Simulation summary

1. AlB3C3 (space group R-3c): DFT-HSE06 theoretical Eg (direct) 1.83 eV
2. zinc tin tantalum oxide Zn2Sn3Ta2O13 (space group P-1): DFT-r2SCAN theoretical Eg (direct) 2.87 eV
3. indium protactinium oxide InPaO4 (space group C2/c): DFT-HSE06 theoretical Eg (direct) 4.62 eV
4. titanium oxide TiO2 (space group Fd-3m): DFT-HSE06 theoretical Eg (direct) 5.00 eV, density 1.85 g/cc, E_compound − E_competing phases 62 meV per atom; vs expt.: TiO2 (anatase, I41/amd): smallest direct gap = 3.5 eV; TiO2 (rutile, P42/mnm): density = 4.24 g/cm³ (specific gravity)
5. sillenite-type Bi12SiO20: DFT-HSE06 theoretical Eg (direct) 3.92 eV, theoretical Eg (with SOC) 3.24 eV; vs expt.: band gap = 3.25 eV (300 K, photocurrent excitation)
6. TlPO2F2 (space group Cmcm): DFT-HSE06 theoretical Eg (direct) 5.38 eV
7. lithium niobium sulfide Li3NbS4 (space group I-43m): DFT-HSE06 theoretical Eg (direct) 2.24 eV, theoretical Eg (with SOC) 2.20 eV
8. Na7CaSi8O7N9 (space group P1): DFT-HSE06 theoretical Eg (direct) 4.55 eV
9. ordered Na0.75Li0.25CO2 (space group P-1): DFT-HSE06 theoretical Eg (direct) 4.86 eV
10. lead aluminum oxide PbAl2O4 (space group Pna21): DFT-HSE06 theoretical Eg (direct) 4.87 eV, theoretical Eg (with SOC) 4.50 eV
11. In7As5Te3 (space group Cc): DFT-HSE06 theoretical Eg (direct) 0.34 eV, theoretical Eg (with SOC) 0.26 eV
12. Ba2B2O5 (space group P-1): DFT-PBEsol theoretical Eg (direct) 4.18 eV